Simulation summary

[transition-state theory on optB88-vdW//r2SCAN+rVV10] bare C54 TiSi2(001) surface, reaction Ru(PhEt)(Et-chd) → C16H21Ru* + H* (by C-H scission, with further changes of bonds; Ru(PhEt)(Et-chd) = (1-ethyl-1,4-cyclohexadiene)(ethylbenzene)ruthenium), 10 Pa gas pressure, 1.57 nm² cell (remark: r2SCAN+rVV10 missed its lab check on sticking probabilities; a lower path may exist; crowded by its periodic images; other bonds change too; the slab has a lower form): log10 of the backward rate constant (s⁻¹) at 250 °C = 10.4, log10 of the reactive sticking probability at 250 °C = 0.0